Computed values

the aqueous half-reaction [RuOF4(H2O)] + 2 e⁻ ⇌ [RuF4(OH)2]²⁻ was studied in ωB97M-V/SMD//B3LYP-D4 with 12 explicit outer waters (remark: the method's mean absolute error on like measurements is 0.19 V; spin-contaminated), where its standard reduction potential E° versus the standard hydrogen electrode equals 2.07 V.

Within HSE06-D3(BJ)//r2SCAN+rVV10, the reaction O-H* + Hf(NMe2)4 → O-Hf(NMe2)3* + HNMe2 (Hf(NMe2)4 = tetrakis(dimethylamido)hafnium) at a full inhibitor layer of butanal (bound by butanal + H* → C4H9O*; 3.0 per nm²) on hydroxylated monoclinic ZrO2(-111) with 4.5 bridging OH nm⁻² (1.33 nm² cell) (remark: not checked against measurements; the separated products may be too high) is found to have a ΔE, separated reactants → separated products of -0.95 eV.

The antiphase boundary on (110) in Ga1 P1 [F-43m] (after sliding sideways from the ideal structure, under 2% compressive biaxial strain in the plane, repeated every 30 Å) was studied in DFT-r2SCAN (remark: not checked against measurements), where its calculated band-gap shrinkage equals 0.310 eV, its valence band edge shift with respect to the perfect crystal equals 0.237 eV and its CBM shift relative to the perfect crystal equals -0.073 eV.

CH3OH adsorbed on Ru(10-11) was studied in detailed balance with unit sticking on optB88-vdW//rev-vdW-DF2 (remark: the same calculation in rev-vdW-DF2 missed its lab check on binding energies), where its log10 k_des (s⁻¹) at 200 °C equals 7.6, its log10 k_des (s⁻¹) at 300 °C equals 9.0 and its log10 k_des (s⁻¹) at 400 °C equals 9.9.

Within CCSD(T)//ωB97X-D3(BJ), the gas-phase dissociative ionization e⁻ + GaMeF → GaF + CH3⁺ + 2 e⁻ (remark: not checked against measurements) is found to have a thermodynamic energy threshold E_thr at 0 K of 10.49 eV.

An O atom (bonded to 2 In and 1 Ga at 1.85 to 2.13 Å) in amorphous indium gallium zinc oxide with an atomic ratio of In:Ga:Zn = 3:1:2 (defect-free, quenched sample 4) was studied in DFT-r2SCAN (remark: such values missed their lab check; a learned potential made the glass), where its ¹⁷O QCC (C_Q) equals 4.18 MHz and its electric-field-gradient (EFG) asymmetry η equals 0.50.

a single iridium adatom at a close-packed step of W(110) was studied in transition-state theory on RPBE with r2SCAN+rVV10's prefactor (remark: the same calculation in r2SCAN+rVV10 missed its lab check on barriers), where its ledge-diffusion hop rate per path along the step bottom at 25 °C equals 39 s⁻¹, its ledge-diffusion hop rate per path along the step bottom at 100 °C equals 5700 s⁻¹, its ledge-diffusion hop rate per path along the step bottom at 250 °C equals 1.6e+06 s⁻¹ and its ledge-diffusion hop rate per path along the step bottom at 400 °C equals 3.7e+07 s⁻¹.

a neutral Ga atom interacting with a neutral Ba atom in vacuum (lowest electronic state found, classical scattering by the repulsive part of the potential, by centre-of-mass energy) was studied in scalar-relativistic MP2 (remark: not checked against measurements), where its σm at 100 eV equals 4.95 Å², its σm at 300 eV equals 3.02 Å², its σm at 1000 eV equals 1.68 Å² and its σm at 3000 eV equals 0.883 Å².

Within r2SCAN ΔSCF, an O atom (of a hydroxyl; neighbours In at 2.20 Å (which has 5 O), In at 2.26 Å (5 O), In at 2.36 Å (4 O); H at 0.972 Å; 0.97 Å from the defect) at an O vacancy holding two H (charge +2; as one H on metal and a hydroxyl; the missing O was bonded to 2 In and 2 Zn; nearest metals In at 2.0 Å, Zn at 2.2 Å, In at 2.4 Å, Zn at 2.7 Å and Zn at 3.1 Å) in amorphous indium gallium zinc oxide with an atomic ratio of In:Ga:Zn = 3:1:1 (remark: a learned potential made the glass; without the cell's charged background, about 0.2 eV higher per unit of positive charge) is found to have a ΔBE(O 1s) relative to the O mean in the defect-free film of 1.99 eV.

An Al atom (in CH3AlCl; bonded to C and Cl, and to O of the surface) of reacted AlMe2Cl (split into CH3AlCl (on O) and CH3 (on Si)) on dehydrated a-SiO2 (strained, exposed Si sites, 1.4 free OH nm⁻²) (coverage 0.69 per nm²) was studied in PBEsol ΔSCF on r2SCAN+rVV10 geometries (remark: its lab check passed, but had no case like this; one small patch, and a learned potential made the glass; the surface is metastable, as it has a lower form; its calibration, in a metal, may not carry over; other products may be lower), where its aluminum 2p3/2 ionisation energy referred to the adsorbate-free surface's vacuum level after calibration against a single measured line equals 80.72 eV.

Within CCSD(T)//ωB97X-D3(BJ), the gas-phase ion-pair formation e⁻ + SF6 → SF5⁺ + F⁻ + e⁻ (remark: not checked against measurements) is found to have a thermodynamic energy threshold E_thr at 0 K of 10.68 eV.

Within scalar-relativistic PBE0, a neutral Sc atom interacting with a neutral Mo atom in vacuum (lowest electronic state found, relative to the separate atoms) (remark: not checked against measurements) is found to have a potential energy of interaction with the atoms 0.25 Å apart of 9239.4 eV, a potential energy of interaction with the atoms 0.3 Å apart of 6136.5 eV, a potential energy of interaction with the atoms 0.35 Å apart of 4179.2 eV, a potential energy of interaction with the atoms 0.4 Å apart of 2891.6 eV, a potential energy of interaction with the atoms 0.45 Å apart of 2073.4 eV and a potential energy of interaction with the atoms 0.5 Å apart of 1527.5 eV.

Within r2SCAN+rVV10, substitutional Pt on the Te site in freestanding 2H-MoTe2 monolayer (remark: such values missed their lab check) is found to have a trap level Et − Ev (−/2−) of 1.70 eV, a trap depth Ec − Et (−/2−) of -0.53 eV and an ε(-1/-2) − E_vac of -3.38 eV.

Within r2SCAN-D4/SMD//B3LYP-D4 with 12 explicit outer waters, the aqueous half-reaction [MoO2Cl2(H2O)2] + e⁻ ⇌ [MoOCl2(OH)2(H2O)]⁻ (remark: the method's mean absolute error on like measurements is 0.30 V) is found to have a standard reduction potential E° versus the standard hydrogen electrode of 0.11 V.

the first transition state in the aqueous cleavage of the Si-F bond of Si(SiH3)3-F (a cluster model of silicon after a halogen's etch) by HO2⁻ (keeping its O-O bond) (3 further explicit waters, etchant at 1 mol/L, associative path; at this point: Si-O forms) was studied in B3LYP-D4/C-PCM, where its r(Si–F_leaving) equals 1.671 angstrom, its magnitude of the imaginary vibrational frequency equals 36 cm^-1, its silicon–oxygen separation along the forming bond equals 3.161 angstrom and its attack angle relative to the bond to the leaving group equals 149 degrees.

Within LC-ωPBE-D3(BJ)/SMD//B3LYP-D4, the process H2O2 + Ti(OH)2(OOH)(NHTi(OH)3) → Ti(OH)2(OOH)2 + Ti(OH)3(NH2) in the aqueous phase (undissociated molecules at 1 mol/L in pure water, no explicit solvent) (remark: checked against only a few measurements) is found to have a ΔrG(25 °C) of -50.3 kJ mol⁻¹.

Within ωB97M-V//r2SCAN+rVV10, the reaction Mo(CO)5* + H2 → Mo(CO)5(H2) (which leaves the surface) on β-Si3N4(0001) with 6.0 OH and 6.0 NH per nm², carrying the product of Mo(CO)6 → Mo(CO)5* + CO (1.50 nm² cell) (remark: not checked against measurements; the saddle may be that of another motion; the slab has a lower form) is found to have a ΔE‡ (from the adsorbed state) of 0.59 eV and a TS energy relative to separated reactants of 0.49 eV.

Within LAK on r2SCAN geometries, a Zn atom (bonded to 4 O; 3.09 Å from the defect) at an O vacancy (charge +2; the missing O was bonded to 2 In and 1 Zn; nearest metals Zn at 2.0 Å, In at 2.4 Å, In at 2.6 Å, In at 3.1 Å and Zn at 3.1 Å) in amorphous In-Ga-Zn oxide (In:Ga:Zn = 4:2:3) (remark: such values missed their lab check; a learned potential made the glass) is found to have a C_Q (e²qQ/h) of ⁶⁷Zn of 31.9 MHz.

Within PBEsol (partly with r2SCAN force constants) + T-matrix and Boltzmann transport, substitutional Si on the Sb site in cubic GaSb (charge -1, no free-carrier scattering, 1e20 defects/cm³) (remark: the same calculation in r2SCAN missed its lab check on dopants that give free carriers; the defect's scattering is probably a little low; the host's gap nearly or wholly closes in this functional) is found to have a decrease in the lattice contribution to the thermal conductivity at 300 K of 26 % and an additional thermal resistivity at 300 K of 12 m K/kW.

Within ωB97M-V//ωB97X-D3(BJ), the gas-phase dissociation ReO2(NH2)⁻ → ReO2⁻ + NH2 (remark: not checked against measurements) is found to have a 0 K dissociation energy of 3.73 eV.

Within rev-vdW-DF2, layer of I adatoms on the (110) surface of NiAl with mixed Al-Ni termination (0.94 nm² cell) is found to have a φ (coverage 1.1 nm⁻²) of 4.69 eV, an average net Bader charge on each adsorbate at 1.1 nm^-2 of -0.39 e, a φ (coverage 2.1 nm⁻²) of 4.53 eV, an average net Bader charge on each adsorbate at 2.1 nm^-2 of -0.40 e, a φ (coverage 3.2 nm⁻²) of 4.39 eV and an average net Bader charge on each adsorbate at 3.2 nm^-2 of -0.40 e.

Ta((CH3)3CN)(HN(CH3)2)(N(CH3)2)(NH2) adsorbed on N-terminated ε-TaN(10-11) was studied in rev-vdW-DF2 (remark: this method missed its lab check), where its formation energy taking Ta(s), CH4(g), NH3(g) and H2(g) as the reference states equals 1.08 eV.

Within PBE0-D3(BJ)//ωB97X-D3(BJ), the protonolysis reaction TiBr4(g) + CH3OH(g) → Ti(CH3O)Br3(g) + HBr(g) (remark: the same calculation in ωB97M-V missed its lab check on activation energies) is found to have an enthalpy of activation at 298 K (singlet pathway, from separated reactants) of 15.8 kJ mol⁻¹.

Within rev-vdW-DF2, an ordered monolayer of the sulfonic acid C6H6O3S (R-SO3H → RSO3* + H*, R = phenyl, H* on a surface anion) on bare monoclinic WO3(001) (1.84 molecules per nm², 1 per cell) (remark: not checked against measurements; protons moved, so the layer isn't quite the equation's product) is found to have a SAM formation energy per molecule vs the unfunctionalized surface and gas-phase precursor (negative if exothermic) of -1.43 eV and an area-normalized reaction energy with respect to the uncoated substrate and the vapor (negative values favorable) of -2.6 eV/nm².

antipolar o-ZrO2 (Pbca) with 6.25% of cation sites occupied by Y and 6.25% by Ta (clamped to the polar phase's (001) plane at -2% biaxial strain, in its own lowest orientation, one quasi-random Zr28Y2Ta2O64 cell) was studied in DFT (LDA) (remark: not checked against measurements), where its energy referenced to the polar Pca21 film equals -43.3 meV per formula unit.

Within rev-vdW-DF2, the F in-diffusion saddle point at the (111)-oriented Cu surface (2.0 F atoms/nm², between its most stable site up to 2.15 Å deep and that 2.15 to 4.3 Å deep) (remark: the saddle leads to a state with a displaced host atom) is found to have a maximum relaxation distance of any host atom of 3.58 angstrom and a host strain energy E_strain of 2.90 eV.

The reaction C6H11O* + H2 → C6H12O + H* at a full inhibitor layer of 3-hexyne (bound by hexyne + H* → C6H11*; 2.7 per nm²) on a-TiO2 with a surface OH coverage of 4.1 per nm² (1.46 nm² cell, gas at 10 Pa) was studied in transition-state theory on r2SCAN+rVV10 (remark: this method missed its lab check on layers' densities and losses; one patch of a glass that a learned potential made), where its common logarithm of k_des in s⁻¹ for the volatile product at 250 °C equals 10.5 and its log10 of the probability of reaction per gas-surface collision at 250 °C equals -18.3.

A surface O atom (bonded to 3 Cu; level with the surface's top heavy atom; one of 4 alike) of pristine Cu2O (111) facet was studied in r2SCAN ΔSCF on r2SCAN+rVV10 geometries (remark: its lab check passed, but had no case like this; another termination may be more stable; the surface is metastable, as it has a lower form), where its binding energy Eb of the oxygen 1s level with respect to the vacuum level on a scale anchored to one measured peak equals 535.11 eV, its O 1s binding energy shift relative to the substrate peak equals -0.62 eV, its initial-state contribution to the substrate-referenced oxygen 1s binding-energy shift equals -0.70 eV and its O 1s final-state shift vs. the substrate line equals 0.08 eV.

An O atom (bonded to 2 In and 1 Ga at 1.81 to 2.13 Å) in amorphous InGaO_x (In/Ga = 3/1) (defect-free, quenched sample 1) was studied in r2SCAN with semicore states (remark: such values missed their lab check; a learned potential made the glass), where its ¹⁷O QCC (C_Q) equals 5.09 MHz.

Within HSE06 on r2SCAN+rVV10 geometries, the tetragonal (P42/nmc) phase of HfO2 doped with Mg on 6.25% of cation sites, with 3.12% of the O sites vacant for charge compensation (stress-free, one quasi-random Hf30Mg2O62 cell) (remark: not checked against measurements; the tetragonal cell is distorted, and is tetragonal only on average) is found to have a calculated electronic band gap (counting any defect levels) of 6.0 eV.

H adsorbed on the Co/Si-terminated CoSi(100) surface with 15.4 preadsorbed Si atoms per nm² (1.17 nm² cell) was studied in optB88-vdW//rev-vdW-DF2 (remark: the same calculation in rev-vdW-DF2 missed its lab check on clean surfaces; the surface itself rearranges; the layer rearranges into a higher form than its reference, and a lower one may exist), where its E_f [reference species: H2(g)] equals -0.47 eV and its coverage-induced change in adsorption energy from the clean surface (positive if weaker) equals -0.28 eV.

A surface Ti atom (bonded to 5 N, and to Br of the adsorbate; 0.1 Å below the adsorbate-free surface's top heavy atom; one of 4 alike) beside intact adsorbed HfBr4 on bare TiN(100) (coverage 0.86 per nm²) was studied in RPBE ΔSCF on r2SCAN+rVV10 geometries (remark: its lab check passed, but had no case like this), where its Ti 2p3/2 binding energy shift relative to the substrate peak equals 0.01 eV.